DFT results

At the r2SCAN+rVV10 level, H2O2 adsorbate on a hydroxylated Y2O3(111) surface (bixbyite structure) with a bridging OH coverage of 3.1 per nm² (coverage 0.52 per nm², intact) (remark: at best metastable, as a reacted form is lower in r2SCAN+rVV10; a bond of the surface opens) shows a shortest interfacial O-Y bond, adsorbate O to substrate Y of 2.42 Å, a shortest O-H···O hydrogen bond length, from the adsorbate's H to the acceptor of 1.53 Å, a largest change in O-H bond length on adsorption of 0.063 Å and a maximum change in O–O bond length upon adsorption of 0.012 Å.